Calculated properties

α-Al2O3 in R-3c; HSE06 (partly with r2SCAN force constants) + 3- and 4-phonon and isotope scattering (remark: not checked against measurements); mean inverse phonon lifetime at 2 THz and 300 K: 40 ns⁻¹; mean inverse phonon lifetime at 3 THz and 300 K: 84 ns⁻¹; mean inverse phonon lifetime at 4 THz and 300 K: 140 ns⁻¹; mean inverse phonon lifetime at 6 THz and 300 K: 280 ns⁻¹; mean inverse phonon lifetime at 8 THz and 300 K: 380 ns⁻¹; mean inverse phonon lifetime at 12 THz and 300 K: 380 ns⁻¹